Q: What does r2SCAN meta-GGA give for F on O's site in amorphous InGaZnO4 of low density (5.53 g/cm³) (charge -1, as a fluoride ion, with two electrons trapped near it, with F bonded to Ga at 1.86 Å, In at 2.32 Å, In at 2.62 Å) (remark: a learned potential made the glass; a lower form of another sort isn't counted)?
A: The highest harmonic wavenumber of the defect's atoms, with the host held is 451 cm-1 and the Bader charge of that F is -0.81 e.

Task: estimate the HSE06 ΔSCF on r2SCAN geometries result for a N dopant on an O site in rhombohedral perovskite lanthanum aluminium oxide (charge +3, atom: O with 1 N at 1.51 Å, 1 Al at 1.96 Å and 3 La at 2.47 to 2.85 Å, 1.5 Å from the defect) (remark: such values missed their lab check).
Answer: core-level O 1s binding-energy shift (relative to the perfect crystal) 2.73 eV

Q: What does harmonic transition-state theory on optB88-vdW//rev-vdW-DF2 give for the elementary step CH2CHCHCH* → CHCHCHCH* + H* on Si-terminated MoSi2(10-11) (hexagonal phase) (remark: the same calculation in rev-vdW-DF2 missed its lab check on barriers; the barrier may be far too high, as the path may not begin at the reactant's lowest pose)?
A: The log10 of the forward rate constant in s⁻¹ (200 °C) is 4.0, the log10 of the forward rate constant in s⁻¹ (300 °C) is 5.5, the log10 of the forward rate constant in s⁻¹ (400 °C) is 6.6 and the log10 of the backward rate constant in s⁻¹ (300 °C, per site at unit coverages) is 4.3.

Q: What does DD-PBE0 give for O-site vacancy in amorphous quaternary In–Ga–Zn–O, In:Ga:Zn = 3:1:2 (168-atom sample no. 1) (remark: a learned potential made the glass; not checked against measurements; corrected for the glass's own relaxation)?
A: The transition level below conduction band (+2/0, between each charge's most stable site) is -0.33 eV.

Q: What does RPBE + transition-state theory with r2SCAN vibrations give for Al_Cu-V_Cu pair in copper dialuminide (CuAl2) [I4/mcm] (remark: the same calculation in r2SCAN missed its lab check on diffusion in compounds)?
A: The log10 of the defect's own diffusion coefficient in cm²/s at 300 °C (along c) is -8.9.

Q: What does r2SCAN with semicore states give for an O atom (bonded to 3 In and 1 Zn at 1.99 to 2.31 Å) in amorphous In-Ga-Zn oxide (In:Ga:Zn = 5:1:3) (defect-free, quenched sample 2) (remark: such values missed their lab check; a learned potential made the glass)?
A: The quadrupole coupling C_Q of ¹⁷O is 1.91 MHz.

Task: estimate the r2SCAN ΔSCF on r2SCAN+rVV10 geometries result for an O atom (in H3O4Ru; bonded to H and Ru, and to Si of the surface; O-Ru 2.14 Å, O-surface Si 1.76 Å; one of 2 alike) of reacted RuO4 (split into ORu (on C and Si) and 3 × OH (with H from the slab, on Si)) on 4H-SiC(0001) surface with each topmost Si atom capped by one H atom (coverage 1.02 per nm²) (remark: not checked against measurements; other products may be lower).
Answer: core-level O 1s binding-energy shift (relative to O bonded to Ru in gaseous RuO4) -2.34 eV, initial-state part of the O 1s shift (relative to O bonded to Ru in gaseous RuO4) -1.58 eV and final-state (screening) part of the O 1s shift (relative to O bonded to Ru in gaseous RuO4) -0.76 eV

Task: estimate the r2SCAN molecular dynamics result for the recoil ejection of SiF from the surface of F-terminated Si(100)-(2×1) (one F per dimer atom) (kick along the outward normal to the group SiF as a whole, which has 3 Si-Si bonds to the surface and whose Si lies 1.51 Å below the highest atom, 1.18 nm² cell at 0 K, one trajectory after a recoil of 8.553 eV).
Answer: greatest force pulling the SiF back 4.66 eV/Å, rise of the SiF at the greatest force 1.11 Å, angle of its flight from the normal (as the SiF comes clear) 23 degrees, kinetic energy of its lateral motion (as the SiF comes clear) 0.16 eV, kinetic energy of its rotation and vibration (as the SiF comes clear) 0.16 eV and kinetic energy of the slab (as the SiF comes clear) 0.79 eV

Task: estimate the CCSD(T)//ωB97X-D3(BJ) result for dissociative electron capture by gaseous GaFCl to give GaCl + F⁻ (remark: not checked against measurements).
Answer: thermochemical threshold energy at 0 K -0.27 eV

Q: What does transition-state theory on rev-vdW-DF2//r2SCAN+rVV10 (no better than guessing on published processes) give for the initial uptake of MoO2Cl2 after the inhibitor butanal (100 Pa; a layer with a one-molecule gap in each cell wherever it stays) on pair of bare Mo(110) and, as its reference, amorphous HfO2 with 6.7 OH/nm² (precursor at 10 Pa) (remark: this method missed its lab check on sticking probabilities; first steps on ideal surfaces, not a film's selectivity; one patch of a glass that a learned potential made; the limits are for a further step that takes 1 s or no time; this approach missed its lab check on selectivity; uptake on HfO2 is rough; uptake on Mo(110) is rough)?
A: The lower limit of log10 of the uptake rate on Mo(110) over that on HfO2 (550 °C) is -1.5 and the upper limit of log10 of the uptake rate on Mo(110) over that on HfO2 (550 °C) is 0.4.

Task: estimate the transition-state theory on ωB97M-V//r2SCAN+rVV10 result for trimethylaluminium adsorbed on amorphous Al2O3 with 7.2 OH/nm² (1.11 nm² cell, gas at 10 Pa) (remark: not checked against measurements; includes a surface proton's move; one patch of a glass that a learned potential made; the slab has a lower form).
Answer: log10 of the equilibrium fractional coverage by the intact molecule, ignoring reactions (250 °C) 0.0

Task: estimate the rev-vdW-DF2 result for the Al(C2H5)3 adsorbate on the NiAl(110) slab with mixed Al–Ni termination and a pre-existing Al adlayer of 12.8 atoms/nm² (0.94 nm² cell) (remark: this method missed its lab check on clean surfaces; an adsorbed state may be short-lived).
Answer: adsorption energy (negative if bound) -1.32 eV and change in adsorption energy from the clean surface (positive if weaker) -0.12 eV

Task: estimate the HSE06 ΔSCF on r2SCAN+rVV10 geometries result for a C atom (bonded to 3 H and N; one of 6 alike) of intact adsorbed SiH(NMe2)3 on surface-hydroxylated m-HfO2(-111) (2.3 OH_t and 2.3 OH_br per nm²) (coverage 0.76 per nm²) (remark: not checked against measurements).
Answer: core-level C 1s binding-energy shift (relative to C bonded to 3 H and N in gaseous SiH(NMe2)3) -0.58 eV

Task: estimate the r2SCAN ΔSCF on r2SCAN+rVV10 geometries result for a C atom (bonded to H, 2 C and Ru; C-C 1.41 Å, C-Ru 2.25 Å; one of 6 alike) of intact adsorbed (benzene)(1,3-cyclohexadiene)ruthenium on (2×2)-O/Ru(0001) (0.25 ML, hcp hollow) (coverage 0.99 per nm²) (remark: its lab check passed, but had no case like this).
Answer: core-level C 1s binding energy (from the Fermi level, calibrated to one measured line) 285.02 eV

Q: What does r2SCAN on HSE06 geometries give for a Ge dopant on a Ga site neighboring a Ga vacancy defect in monoclinic gallium sesquioxide (charge 0, spin 1, on the Ga site with 4 O at a mean 1.84 Å and the Ga site with 4 O at a mean 1.84 Å, about C2h symmetry, nucleus: Ga with 6 O at 1.92 to 2.11 Å, 3.47 Å from the atom with the most spin, mean of 2 alike)?
A: The quadrupole coupling eQVzz/h of ⁶⁹Ga is 12.6 MHz and the net spin on the atom (in its Voronoi cell) is -0.001 electrons.

Q: What does r2SCAN meta-GGA give for KHg [P-1] (r2SCAN structure, axes a < b < c)?
A: The mean Fermi velocity is 5.33 ×10⁵ m/s.

Task: estimate the B3LYP-D4/C-PCM result for the aqueous cleavage of the Si-O bond of Si(OH)F2-OSiH3 (a cluster model of SiO2) by water (helped by acetic acid) (3 further explicit waters, etchant at 1 mol/L, associative path) (remark: this method missed its lab check).
Answer: Gibbs energy rise at 25 °C (between the two points that set ωB97M-V's barrier) 37.5 kJ/mol

Task: estimate the r2SCAN meta-GGA result for vacancy-compensated Al-doped Pca2₁ ZrO2, Al on 6.25% of cation sites and vacancies on 1.56% of O sites ((001) film at -3% biaxial strain, one quasi-random Zr30Al2O63 cell, uniform polarization reversal through the tetragonal structure) (remark: the same calculation in r2SCAN+rVV10 missed its lab check; real films switch at far lower fields).
Answer: intrinsic coercive field from the path's steepest slope (forward) 8.8 MV/cm and intrinsic coercive field from the path's steepest slope (backward) 7.1 MV/cm

Task: estimate the HSE06 hybrid DFT result for a Zn dopant on a B site in zinc-blende boron monophosphide (remark: not checked against measurements).
Answer: zero phonon line (electron capture at charge 0) 1.50 eV

Task: estimate the rev-vdW-DF2 on r2SCAN+rVV10 geometries result for one K atom on free-standing monolayer h-BN with a four-atom hole (one N and its three neighbours) whose 6 rim atoms each carry one H (remark: the same calculation in r2SCAN+rVV10 missed its lab check).
Answer: binding energy (at its deepest site, against the free atom, positive if bound) 0.29 eV, energy relative to the free atom (at the transition state for passing through) 1.32 eV, energy relative to an adatom on the pristine sheet (at its deepest site) -0.07 eV and energy relative to an adatom on the pristine sheet (at the transition state for passing through) 1.53 eV

Q: What does LAK on r2SCAN geometries give for a Ga atom (bonded to 5 O; 3.29 Å from the defect) at interstitial H (charge -1; as a hydroxyl; nearest metals Ga at 2.4 Å, In at 2.4 Å, Ga at 2.6 Å, Ga at 2.7 Å and Ga at 3.3 Å) in amorphous In-Ga-Zn oxide (In:Ga:Zn = 1:4:1) (remark: such values missed their lab check; a learned potential made the glass; metals trap two of the electrons, and in HSE06 such forms are almost never as stable as charge +1; includes a lasting rearrangement of the glass)?
A: The quadrupole coupling C_Q of ⁷¹Ga is -8.9 MHz.

Task: estimate the RPBE result for the Σ55 (9-52)[11-2] symmetric tilt grain boundary in bcc Ta (remark: the same calculation in r2SCAN missed its lab check; may depend on the cell's size).
Answer: grain boundary energy 1.251 J/m²

Task: estimate the scalar-relativistic r2SCAN result for the strontium–palladium neutral-atom pair in isolation (lowest electronic state found, classical scattering by the repulsive part of the potential, by centre-of-mass energy) (remark: not checked against measurements).
Answer: momentum-transfer cross section (at 100 eV) 4.62 Å², momentum-transfer cross section (at 300 eV) 3.03 Å², momentum-transfer cross section (at 1000 eV) 1.74 Å² and momentum-transfer cross section (at 3000 eV) 0.913 Å²

Task: estimate the rev-vdW-DF2 result for the reaction Mo(N(CH3)2)* + H* → Mo* + HN(CH3)2* on Si-terminated Mo3Si(110) (remark: this method puts whole depositions too far uphill).
Answer: reaction energy (each species adsorbed separately) 0.24 eV